Calculations on LiBeN (P2_1/c) with r2SCAN yield a D_calc of 2.01 g cm⁻³ and a decomposition energy (negative if stable) of 111 meV per atom. With r2SCAN+rVV10, we obtain for Na2SrS2 (P-3m1) a D_calc of 2.70 g cm⁻³, a decomposition energy (negative if stable) of 20 meV per atom and a cohesion energy of 3.81 eV atom⁻¹. Calculations on sodium hydroxide (NaOH) (Cmcm) with r2SCAN yield a D_calc of 2.32 g cm⁻³ and a decomposition energy (negative if stable) of -140 meV per atom. Experimentally, it has a density of 2.03 g/cm³. With r2SCAN, we obtain for KNi3InS2 (R-3m) a D_calc of 4.50 g cm⁻³, a cohesion energy of 3.87 eV atom⁻¹ and a total density of states (TDOS) at E_F of 0.128 per eV per atom. Calculations on AgCdAl8 (R3m) with PBEsol yield a D_calc of 4.34 g cm⁻³ and a total density of states (TDOS) at E_F of 0.34 per eV per atom. With r2SCAN, we obtain for Zn7Al (Fm-3m) a D_calc of 6.87 g cm⁻³, a decomposition energy (negative if stable) of 29 meV per atom, a cohesion energy of 1.70 eV atom⁻¹ and a total density of states (TDOS) at E_F of 0.29 per eV per atom. Calculations on Ca2Ni2H3 (R-3m) with r2SCAN yield a D_calc of 3.97 g cm⁻³, a decomposition energy (negative if stable) of 131 meV per atom, a cohesion energy of 3.26 eV atom⁻¹ and a total density of states (TDOS) at E_F of 0.35 per eV per atom. With r2SCAN, we obtain for Sc2CuZn3 (R-3m) a D_calc of 6.03 g cm⁻³, a decomposition energy (negative if stable) of 13 meV per atom, a cohesion energy of 3.09 eV atom⁻¹ and a total density of states (TDOS) at E_F of 0.53 per eV per atom. Calculations on strontium metavanadate (SrV2O6) (C2/m) with r2SCAN+rVV10 yield a D_calc of 3.62 g cm⁻³, a decomposition energy (negative if stable) of 41 meV per atom and a cohesion energy of 6.04 eV atom⁻¹. With r2SCAN+rVV10, we obtain for LiLuNiSn (F-43m) a D_calc of 9.13 g cm⁻³, a decomposition energy (negative if stable) of -27 meV per atom and a cohesion energy of 4.26 eV atom⁻¹. With r2SCAN+rVV10, we obtain for Sr2GeS4 (P2_1/m) a D_calc of 3.59 g cm⁻³, a decomposition energy (negative if stable) of -61 meV per atom and a cohesion energy of 4.55 eV atom⁻¹. Measurements on it find a density of 3.56 g/cm³ (monoclinic, calculated from X-ray cell). Calculations on TlPb2Te2Br (Immm) with r2SCAN yield a D_calc of 7.32 g cm⁻³, a decomposition energy (negative if stable) of 29 meV per atom and a cohesion energy of 2.90 eV atom⁻¹. Calculations on Ca3In4N3 (I4/mmm) with r2SCAN+rVV10 yield a D_calc of 5.49 g cm⁻³, a decomposition energy (negative if stable) of 81 meV per atom, a cohesion energy of 3.77 eV atom⁻¹ and a total density of states (TDOS) at E_F of 0.17 per eV per atom. With r2SCAN, we obtain for PtBeSi (F-43m) a D_calc of 8.99 g cm⁻³, a decomposition energy (negative if stable) of 58 meV per atom, a cohesion energy of 5.23 eV atom⁻¹ and a total density of states (TDOS) at E_F of 0.37 per eV per atom. With r2SCAN, we obtain for Cu2SiTe3 (Imm2) a D_calc of 5.72 g cm⁻³, a decomposition energy (negative if stable) of 21 meV per atom, a cohesion energy of 3.32 eV atom⁻¹ and a total density of states (TDOS) at E_F of 0.12 per eV per atom. In the lab, Cu2SiTe3 (cubic or tetragonal) shows a density of 5.47 g/cm³ (300 K). With r2SCAN+U, we obtain for Li3CrO3F (P2/m) a D_calc of 3.62 g cm⁻³ and a decomposition energy (negative if stable) of 52 meV per atom.